DFT results

PET-OMat-S (machine-learned potential) gives VW$_{2}$Fe$_{4}$Ga (Pmmm) an enthalpy of formation of 0.02 eV/atom.

PET-OMAD-S (machine-learned potential) predicts that Mg2CdHgTe4 (I-4) has an enthalpy of formation of -0.53 eV/atom.

HSE06 gives LaIr$_{2}$Al$_{2}$ (P4/nmm) (remark: doubtful: it includes the strain energy of another functional's geometry) an enthalpy of formation of -1.02 eV/atom.

r2SCAN+rVV10 gives W$_{2}$TlInO$_{2}$Br$_{8}$ (P$\bar{1}$) an enthalpy of formation of -1.18 eV/atom.